DFT results

Crystal; Space group; Case; Method; Result
RaIr2P2; P3221; -; r2SCAN; E_form -0.8 eV per atom
NbMoO4; P21; -; r2SCAN; E_form -2.4 eV per atom
Ba5MgSc2Mo2O15; P63/mmc; -; HSE06; cell volume per atom 14 Å³ per atom
Sr3Po2Br2; R-3m; -; r2SCAN+rVV10; cell volume per atom 37 Å³ per atom
Li11Ti24N36; P2/m; compare: mixture; BEEF-vdW against the same mixture relaxed again; BEEF-vdW energy relative to the mixture of competing phases 46 meV atom⁻¹
Bi2Zn2Sb4Te4Se3S4; P-3m1; -; r2SCAN+rVV10; net magnetic moment μ 0.0 μB/atom
Co3Ir2Ga4Al2; P-3m1; -; PBEsol; "modulus of elasticity in shear 78 GPa; Young's modulus of elasticity 206 GPa"
SrLu3Zr8N12; P2/m; -; r2SCAN; bulk modulus 223 GPa
TaBO4; I41/amd; -; HSE06; calculated Eg 5.2 eV
PdSn3O8; Cmmm; -; r2SCAN+rVV10; E_form -1.6 eV per atom
Li3Mn2TaO6; Fddd; -; r2SCAN+U; "modulus of elasticity in shear 66 GPa; Young's modulus of elasticity 166 GPa"
Hf4Ti2Os4Au3; I4/mmm; -; r2SCAN; bulk modulus 195 GPa
Ni9As8; Fm-3m; -; PBEsol; bulk modulus 124 GPa
ZrSn3O8; Pmn21; -; r2SCAN; E_form -2.3 eV per atom
Mg2SbBO6; Pnma; -; r2SCAN; cell volume per atom 10 Å³ per atom
RbKSnO3; C2/c; -; HSE06; calculated Eg 3.8 eV
MnGa2; P-1; (101) surface; r2SCAN; surface energy γ 1.1 J/m2
TiGe2Si9N16; Pm; -; r2SCAN; cell volume per atom 11 Å³ per atom
Sm3Ru4Ge13; P-4m2; -; r2SCAN; E_form -0.4 eV per atom
AuAl(011) surface; Pnma; -; LDA; work function 4.4 eV
WS3; Im-3; -; r2SCAN; net magnetic moment μ 0.0 μB/atom
CdS2; P-421m; -; r2SCAN; cell volume per atom 22 Å³ per atom
ZnTeO3; Pnma; -; r2SCAN+rVV10; net magnetic moment μ 0.0 μB/atom
Ti9N7(10-1) surface; C2/m; -; r2SCAN; work function 3.1 eV